Computed values

DFT-PBEsol run on GaAlS3 (No. 148) finished: calculated density = 3.658 g/cm3, ⟨dNN⟩ = 2.372 Å, unit-cell parameter a = 6.074 Å, lattice parameter c = 16.44 Å, average nearest-neighbor distance at the 4-coordinate S site = 2.434 Å
DFT-PBEsol run on Hf2GeO6 (No. 164) finished: calculated density = 9.612 g/cm3, ⟨dNN⟩ = 2.101 Å, unit-cell parameter a = 3.499 Å, lattice parameter c = 8.564 Å, average nearest-neighbor distance at the 8-coordinate Ge site = 2.091 Å
DFT-r2SCAN run on LiCl (No. 194) finished: calculated density = 2.014 g/cm3, ⟨dNN⟩ = 2.604 Å, unit-cell parameter a = 3.524 Å, lattice parameter c = 6.499 Å, shortest interatomic distance involving Li = 2.604 Å [measured: LiCl (cubic, Fm-3m): density = 2.07 g/cm³ (298 K)]
PBE+D3(BJ) run on Sn3SiSe8 (No. 164) finished: calculated density = 5.765 g/cm3, ⟨dNN⟩ = 2.669 Å, unit-cell parameter a = 3.747 Å, lattice parameter c = 24.07 Å, average nearest-neighbor distance at the 6-coordinate Si site = 2.560 Å
DFT-PBEsol run on Zr4S4SeTe3 (R3m) finished: calculated density = 5.029 g/cm3, ⟨dNN⟩ = 2.638 Å, unit-cell parameter a = 7.601 Å, lattice parameter c = 18.90 Å, mean first-shell distance at the Zr site = 2.668 Å
DFT-PBEsol run on FeF2 (P42/mnm) (remark: not the ground state) finished: calculated density = 4.427 g/cm3, ⟨dNN⟩ = 2.013 Å, unit-cell parameter a = 4.996 Å, lattice parameter c = 2.821 Å, average nearest-neighbor distance at the 6-coordinate Fe site = 2.053 Å [measured: density = 4.28 g/cm³ (rutile), a = 4.7, c = 3.3 Å (rutile)]
DFT-PBE run on BaSnO2S (No. 99) finished: calculated density = 5.145 g/cm3, ⟨dNN⟩ = 2.303 Å, unit-cell parameter a = 4.039 Å, lattice parameter c = 6.334 Å, average nearest-neighbor distance at the 3-coordinate Sn site = 2.137 Å
DFT-PBEsol run on cubic GeTe (No. 225) finished: calculated density = 6.463 g/cm3, ⟨dNN⟩ = 2.952 Å, unit-cell parameter a = 5.904 Å, average nearest-neighbor distance at the 6-coordinate Te site = 2.952 Å [measured: density = 6.14 g/cm³ (halite), a = 6 Å (cubic rock-salt)]